Simulation summary

| crystal | method | remark | result |
|---|---|---|---|
| copper (111) (Fm-3m) on magnesium tantalate (100) (P42/mnm) | r2SCAN+rVV10 with HSE06 band edges | this method failed a lab check: a barrier's change between two metals on one substrate | Schottky barrier height for electrons 0.524 eV; Schottky barrier height for holes 3.92 eV |
| titanium monosilicide (210) (Pnma) on disilicon dinitride oxide (110) (Cmc21) | r2SCAN+rVV10 with HSE06 band edges | this method failed a lab check: a barrier's change between two metals on one substrate | Schottky barrier height for electrons 3.80 eV; Schottky barrier height for holes 2.85 eV |
| single-layer WSSe (S side down) supported on titanium ditelluride | r2SCAN+rVV10 with HSE06 band edges | this method failed a lab check: a barrier's change between two contacts, against spectra | Schottky barrier height for electrons 0.959 eV; Schottky barrier height for holes 0.971 eV |
| indium (001) (I4/mmm) on InGaN2 (010) (Pmc21) [wurtzite (10-10)] | r2SCAN+rVV10 with HSE06 band edges | this method failed a lab check: a barrier's change between two metals on one substrate | Schottky barrier height for electrons 0.0565 eV; Schottky barrier height for holes 1.54 eV |
| tungsten disilicide (110) (I4/mmm) on alumina (01-12) (R-3c), fit 2 | r2SCAN+rVV10 with HSE06 band edges | this method failed a lab check: a barrier's change between two metals on one substrate | Schottky barrier height for electrons 3.40 eV; Schottky barrier height for holes 4.80 eV |
| Fm-3m TiN(100) on R-3m NaInSe2(01-12) | r2SCAN+rVV10 with HSE06 band edges | this method failed a lab check: a barrier's change between two metals on one substrate | Schottky barrier height for electrons 0.159 eV; Schottky barrier height for holes 1.62 eV |
| interface between palladium (111) and spinel-structured magnesium aluminate (001) | r2SCAN+rVV10 with HSE06 band edges | - | Schottky barrier height for electrons 3.94 eV |
| Pm-3n V3Si(100) on Imm2 SrSi6N8(100) | r2SCAN+rVV10 with HSE06 band edges | this method failed a lab check: a barrier's change between two metals on one substrate | Schottky barrier height for electrons 1.85 eV; Schottky barrier height for holes 2.59 eV |
| FeCo (110) (Pm-3m) on gold(I) bromide (001) (P42/ncm) | r2SCAN+rVV10 with HSE06 band edges | this method failed a lab check: a barrier's change between two metals on one substrate | Schottky barrier height for electrons 2.18 eV; Schottky barrier height for holes 0.323 eV |
| nickel monoboride (010) (Cmcm) on calcium telluride (100) (Fm-3m) | r2SCAN+rVV10 with HSE06 band edges | this method failed a lab check: a barrier's change between two metals on one substrate | Schottky barrier height for electrons 0.807 eV; Schottky barrier height for holes 1.22 eV |
| I41md NbP(103) on Cc Cu2SiSe3(010) | r2SCAN+rVV10 with HSE06 band edges | this method failed a lab check: a barrier's change between two metals on one substrate | Schottky barrier height for electrons 0.723 eV; Schottky barrier height for holes 0.691 eV |
| NiSi2 on Ga2AsP(110) | r2SCAN with HSE06 band edges | this method failed a lab check: a barrier's change between two contacts on one III–V crystal; this method failed a lab check: a barrier's change between two nitrides or other such compounds on Si or Ge | Schottky barrier height for electrons 1.08 eV; Schottky barrier height for holes 0.732 eV |
| lanthanum tristannide (110) (Pm-3m) on aluminum arsenide (110) (F-43m) | r2SCAN+rVV10 with HSE06 band edges | this method failed a lab check: a barrier's change between two metals on one substrate | Schottky barrier height for electrons 0.920 eV; Schottky barrier height for holes 1.06 eV |
| P63/mmc Ti(0001) on P42/nmc HfO2(100), fit 4 | r2SCAN+rVV10 with HSE06 band edges | this method failed a lab check: a barrier's change between two metals on one substrate | Schottky barrier height for electrons 1.07 eV; Schottky barrier height for holes 5.23 eV |
| interface between rhodium (111) and scheelite-structured calcium molybdate (112) | r2SCAN+rVV10 with HSE06 band edges | - | Schottky barrier height for electrons 1.00 eV |
| interface between cadmium (0001) and hafnium oxide (111) (baddeleyite type) | r2SCAN+rVV10 with HSE06 band edges | - | Schottky barrier height for electrons 1.55 eV |